At the r2SCAN+rVV10 level, O2 adsorbed on hydroxylated hexagonal La2O3(0001), with 10.0 OH per nm² (coverage 0.83 per nm², intact) (remark: not checked against measurements; one of several forms of this termination; the surface is metastable, as it has a lower form) shows an adsorption energy (negative if bound) of -0.23 eV.
According to rev-vdW-DF2//r2SCAN+rVV10, atomic F adsorbed on Si(100)-(2×1), with one F on each dimer atom (at an adsorbate coverage of 0.85 per square nanometre) (remark: not checked against measurements; a bond of the surface opens) has an adsorption energy (negative if bound) of -4.13 eV and an adsorption energy (against half a free F2 molecule) of -2.95 eV.
According to HSE06-D3//r2SCAN+rVV10, SiMe3(OMe) adsorbed on bare α-Al2O3(0001) (intact molecule, surface coverage 0.73 nm^-2) (remark: not checked against measurements; at best metastable, as a reacted form is lower in r2SCAN+rVV10) has an adsorption energy (negative if bound) of -2.15 eV.
According to RPA@PBEsol//r2SCAN+rVV10, MoF₆ on the fluorinated (001) surface of monoclinic HfO₂ carrying 7.6 bridging F atoms per nm² (intact molecule, surface coverage 0.95 nm^-2) (remark: not checked against measurements; partly dissociated, with a bond stretched by over 18%; one of several forms of this termination; the surface is metastable, as it has a lower form; at best metastable, as a reacted form is lower in r2SCAN+rVV10) has an adsorption energy (negative if bound) of -1.37 eV.